Simulation summary

PBEsol run on baddeleyite-type TiO2 in P2_1/c, #14, +4.5% shear strain between [100] and [010] (remark: without LO-TO splitting) finished: top optical phonon = 789 cm⁻¹ [observed: unstrained TiO2 (rutile, P42/mnm): highest zone-centre phonon 826 cm⁻¹ (single crystal, B2g mode)]
SevenNet-0 (machine-learned potential) run on BaZnGa2Si in I-4m2, #119 (remark: without LO-TO splitting) finished: top optical phonon = 173 cm⁻¹
HSE06 run on MgZr3N in Pmmm, #47, -2.4% uniaxial strain along [100] (remark: without LO-TO splitting) finished: top optical phonon = 617 cm⁻¹
GFN1-xTB (tight binding) run on Sn4SiGe3 in Cm (remark: without LO-TO splitting) finished: top optical phonon = 370 cm⁻¹
PBEsol run on RbNaAg2Se2 in P-3m1, #164 (remark: without LO-TO splitting) finished: top optical phonon = 167 cm⁻¹
PBEsol run on ScTaMo4 in F-43m, #216 (remark: without LO-TO splitting) finished: top optical phonon = 354 cm⁻¹
PBEsol run on Al2PSb in Pmc21 (remark: without LO-TO splitting) finished: top optical phonon = 420 cm⁻¹
HSE06 run on Ag2PtF6 in R-3 (remark: doubtful: it relaxed to a cell whose proportions differ from the given one's by over 8%; without LO-TO splitting) finished: top optical phonon = 600 cm⁻¹
PBEsol run on Cs2YSbTe4 in P2/m, #10 (remark: without LO-TO splitting) finished: top optical phonon = 167 cm⁻¹
PBEsol run on MoZn2 in R-3m (remark: without LO-TO splitting) finished: top optical phonon = 229 cm⁻¹
r2SCAN+rVV10 run on LiMn3S4F2 in P-3m1, +2% uniaxial strain along [11-20], other dimensions held (remark: without LO-TO splitting) finished: top optical phonon = 375 cm⁻¹
r2SCAN run on Cu2ZnSiS2Se2 in Fmm2, #42, -3% biaxial strain in the (001) plane (remark: without LO-TO splitting) finished: top optical phonon = 479 cm⁻¹
PET-OMAD-S (machine-learned potential) run on Mg5GaSn in P4/mmm, #123 (remark: without LO-TO splitting) finished: top optical phonon = 261 cm⁻¹
PET-OMat-S (machine-learned potential) run on Sr6PtAg in Amm2, #38 (remark: without LO-TO splitting) finished: top optical phonon = 120 cm⁻¹
PET-OMAD-S (machine-learned potential) run on SrBiAsO6 in P312, #149, +2.4% biaxial strain in the (0001) plane, other dimensions held (remark: without LO-TO splitting) finished: top optical phonon = 602 cm⁻¹
PET-MAD-S 1.6 (machine-learned potential) run on RuPtAgAl3 in Amm2, #38 (remark: without LO-TO splitting) finished: top optical phonon = 386 cm⁻¹
r2SCAN run on Sc3In2GaN6 in P2/m, #10 (remark: without LO-TO splitting) finished: top optical phonon = 638 cm⁻¹
HSE06 run on Rb2ThPbSeS3 in Pm, #6 (remark: without LO-TO splitting) finished: top optical phonon = 276 cm⁻¹
PBEsol run on Al3BP3As in Pmm2, +1.5% biaxial strain in the (001) plane (remark: without LO-TO splitting) finished: top optical phonon = 628 cm⁻¹
EAM (force field) run on Ta7W in Cmmm, #65 (remark: without LO-TO splitting) finished: top optical phonon = 165 cm⁻¹
MACE-MPA-0 (machine-learned potential) run on Mg3RuGa3Ge2 in P-62m, #189 (remark: without LO-TO splitting) finished: top optical phonon = 202 cm⁻¹
PBEsol run on BAl2N3 in Cc (remark: without LO-TO splitting) finished: top optical phonon = 848 cm⁻¹
PET-MAD-S 1.6 (machine-learned potential) run on FrNiH in Cmcm, #63, on the lattice of FrPdH (remark: without LO-TO splitting) finished: top optical phonon = 1587 cm⁻¹
rVV10 run on SnPt2Se6 in P-3m1, #164 (remark: without LO-TO splitting) finished: top optical phonon = 227 cm⁻¹